DFT results

crystal, symmetry, case, method, remark, result, experiment
LiFeBa2, R3m, -, hybrid DFT (HSE06), -, highest spin moment of any atom 3.353 μ_B, -
CoTa4Si, I422, uniaxially strained by +1.6% along [110], PET-OMat-S (machine-learned potential), without LO-TO splitting, highest Γ-point phonon frequency 406 1/cm, -
Nb3VC2Si2, Pm, -, DFT (PBEsol), -, Debye temperature derived from elastic moduli 544.0 K, -
SnPbZnMgS4, P2/m, -, hybrid DFT (HSE06), doubtful: it includes the strain energy of another functional's geometry, mixing energy relative to Mg2PbSnS4 and Zn2PbSnS4 in the P2/m structure 3.939 meV/atom, -
ScAsO3, R3m, -, SevenNet-0+D3(BJ) (machine-learned potential), -, heat of formation -2.43 eV atom⁻¹, -
Al4Ga2N3As3, Cm, uniaxially strained by +0.8% along [100], DFT (PBEsol), without LO-TO splitting, highest Γ-point phonon frequency 677 1/cm, -
Zr2HfSe6, P-31m, -, rVV10, -, mean atomic volume 25.9 Å³ per atom, -
HgCaSrF6, Imm2, -, DFT (PBEsol), -, wavenumber of the lowest-lying optical phonon at the Brillouin zone centre (negative if imaginary) 80.64 1/cm; mean electronic dielectric constant ε∞ 2.715; zero-frequency electronic refractive index (directional average) 1.648, -
YBiO2I2, P4mm, +2% biaxial strain in the (001) plane, MACE-MPA-0+D3(BJ) (machine-learned potential), -, wavenumber of the lowest-lying optical phonon at the Brillouin zone centre (negative if imaginary) 34.28 1/cm, -
NiPt2Fe, P4/mmm, -0.5% (001) biaxial strain, DFT (r2SCAN), -, mean atomic volume 13.5 Å³ per atom, -
Hg3MgSe4, P-43m, using the MgHg3S4 cell parameters, hybrid DFT (HSE06), -, computed band gap 1.11 eV, -
Ru2NbHfN4, P3m1, -, DFT (r2SCAN), -, density of states within about 0.2 eV of the Fermi energy 0.403 states/eV per atom, -
L12 AgPt3, Pm-3m, uniaxially strained by +1% along [110], LAK, -, mean Fermi velocity ⟨vF⟩ 4.057 10⁵ m/s; total energy per atom referenced to zero strain 0.611 meV/atom; uniaxial normal stress (compression negative) 1.141 GPa, -
D022 Pt3V, -, uniaxially strained by +1.5% along [110], HSEsol, -, density of states within about 0.2 eV of the Fermi energy 0.556 states/eV per atom; near-EF spin polarization 55.26 %; highest spin moment of any atom 1.788 μ_B; total energy per atom referenced to zero strain 3.370 meV/atom; uniaxial normal stress (compression negative) 4.872 GPa, "unstrained Pt3V (phase not stated): ordered moment = 1 μB (for V, 1.7 K, atomically ordered)"
SnSbAsO6, P312, -, SOGGA, -, wavenumber of the lowest-lying optical phonon at the Brillouin zone centre (negative if imaginary) 82.78 1/cm, -
VCa2N3, C2/c, -, DFT (r2SCAN), -, wavenumber of the lowest-lying optical phonon at the Brillouin zone centre (negative if imaginary) -273.4 1/cm, -